Simulation summary

HSE06 gives intermetallic Nb2CoCu (space group I4/mmm) (+3% uniaxial deformation along [110]) a DOS within ~0.2 eV of E_F of 0.716 states/eV per atom, a strain energy per atom of 9.547 meV/atom and a σ (uniaxial, tension positive) of 6.783 GPa.
r2SCAN predicts that Zn2Al (space group Immm) has a DOS within ~0.4 eV of E_F of 0.306 states/eV per atom.
rev-vdW-DF2 gives Sn2TeSe6 (space group P-31m) an elastic constant C44 of 10.05 GPa and a Poisson's ratio (Hill) of 0.280.
LDA predicts that C7H8N4Te (space group P21) has a theoretical E_g of 1.5 eV.
SOGGA predicts that Hf3Si4C7 (space group R3m) (remark: doubtful: it includes the strain energy of another functional's geometry) has a heat of formation of 0.0 eV/atom.
AM05 predicts that iron aluminum germanide (FeAlGe) (space group Pnma) has a theoretical E_g of 0.0 eV.
MS-B86bl gives copper silicide (Cu8Si) (space group I4/mmm) (remark: doubtful: the k-mesh, or the interpolation on it, may be too coarse) a DOS within ~0.2 eV of E_F of 0.269 states/eV per atom.
r²SCAN+D3(BJ) predicts that tin platinum oxide (SnPtO4) (space group Cmmm) (+1.5% (100) biaxial strain, out-of-plane dimension fixed) has a strain energy per atom of 9.803 meV/atom and an average in-plane stress (tensile positive) of 8.810 GPa.
PET-OMat-S (machine-learned potential) predicts that Nb2Co7 (space group C2/m) (at 5 GPa) has a V/N of 12 A^3/atom.
B1WC gives Li2MgSiS4 (space group I-4) a theoretical E_g of 4.5 eV.
MACE-MPA-0 (machine-learned potential) gives lanthanum platinum aluminum germanide (LaPtAlGe) (space group Cmcm) a V/N of 21 A^3/atom.
HSE06+D3(BJ) predicts that C3H3P7S3 (space group P-1) has a theoretical E_g of 0.2 eV.
B1WC predicts that LuInCl2Br4 (space group C2) has a theoretical minimum direct band gap of 4.067 eV.
r2SCAN predicts that ZrTiSi2Se2 (space group P4mm) has a V/N of 18 A^3/atom.
PBEsol+DMFT gives Heusler Co2FeGe (space group Fm-3m) a maximum PM-phase persistent d-shell moment of 2.575 μB and a largest unscreened (instantaneous) d-shell local moment of 2.762 μB.
WC predicts that C15 UIr2 has a DOS within ~0.2 eV of E_F of 1.588 states/eV per atom, a spin polarisation near the Fermi level of 39.84 % and a maximum site-projected spin moment of 1.151 μB.
PET-OMat-S (machine-learned potential) gives intermetallic CuPd4In (space group Cmmm) (remark: without LO-TO splitting) a highest optical phonon frequency at Γ of 198 cm-1.
SevenNet-0 (machine-learned potential) gives intermetallic TaNi7 (space group Fm-3m) a v_L (polycrystal) of 5.240 km/s, a speed of sound (shear waves, polycrystal) of 2.369 km/s and a Debye temperature from elastic constants of 350.8 K.
r²SCAN+rVV10 gives rocksalt SrO a Hill-averaged shear modulus G_H of 61.54 GPa, an E_Hill of 152.2 GPa, a Poisson's ratio (Hill) of 0.237, a v_L (polycrystal) of 5.955 km/s, a speed of sound (shear waves, polycrystal) of 3.497 km/s and a Debye temperature from elastic constants of 448.0 K. Experiment gives it a shear modulus of 58.1 GPa (298 K), a Young's modulus of 143 GPa (cubic, polycrystal, 293 K), a Poisson's ratio of 0.212 (rock salt, single crystal, 300 K, Hill average from single-crystal constants, ultrasonic pulse), a longitudinal speed of sound of 5.817 km/s (rock salt, single crystal, 298 K, Hill average from single-crystal constants, ultrasonic pulse), a transverse speed of sound of 3.43 km/s (300 K, Hill average of single-crystal elastic constants) and a Debye temperature of 438.5 K (rock salt, 296 K, from elastic constants, Hill average of single-crystal elastic constants, ultrasonic pulse).
PET-OMat-S (machine-learned potential) gives magnesium mercury zinc telluride (MgHg2Zn2Te5) (space group R3m) (ordered R3m structure with 29% unlike-atom pairs) a V/N of 33 A^3/atom.
PET-OMAD-S (machine-learned potential) predicts that CuBSSe (space group Cc) has a lowest zone-center optical phonon frequency (negative if imaginary) of 85.64 cm-1.
PBEsol predicts that K2BaMnV2O8 (space group P-3m1) (biaxially strained by +1% in the (11-20) plane) has a maximum site-projected spin moment of 3.965 μB, a strain energy per atom of 0.954 meV/atom and an average in-plane stress (tensile positive) of 1.334 GPa.
PBEsol gives intermetallic Zr6CuSn (space group Pm-3) (+1% uniaxial deformation along [111]) a DOS within ~0.2 eV of E_F of 0.687 states/eV per atom, a strain energy per atom of 0.661 meV/atom and a σ (uniaxial, tension positive) of 1.203 GPa.
r2SCAN gives L12 Ag3In (+1.2% uniaxial deformation along [111]) a theoretical E_g of 0.0 eV.
N12 predicts that lead cadmium tin telluride (Pb2CdSnTe4) (space group P2/m) has a heat of formation of -0.3 eV/atom.
HSE06 gives magnesium lead mercury telluride (Mg2PbHg2Te5) (space group R3m) a theoretical minimum direct band gap of 0.790 eV.
r2SCAN gives magnesium titanium chloride (MgTiCl6) (space group P-3) (remark: doubtful) a hole effective mass (harmonic mean over directions) of 3.113 m_0.
MACE-MPA-0 (machine-learned potential) predicts that Ge2CdS2Te (space group P-3m1) has a lowest zone-center optical phonon frequency (negative if imaginary) of -49.43 cm-1.
HSE06 gives NiCo2CuAl4 (space group R-3m) a DOS within ~0.2 eV of E_F of 0.247 states/eV per atom.
GFN1-xTB (tight binding) gives In4Ga2P5As (space group P3m1) a Hill-averaged shear modulus G_H of 26.96 GPa, an E_Hill of 71.27 GPa, an elastic constant C11 of 102.9 GPa, an elastic constant C12 of 48.12 GPa, an elastic constant C13 of 43.76 GPa and an elastic constant C33 of 123.4 GPa.
MS-PBEl gives ZrPt3Se5Te3 (space group P3m1) (sheared by +2.25% between the [11-20] and [1-100] axes) a DOS within ~0.4 eV of E_F of 0.295 states/eV per atom.
LAK gives SnGe4Se3Te2 (space group I4mm) (remark: doubtful: it includes the strain energy of another functional's geometry) a heat of formation of 0.0 eV/atom.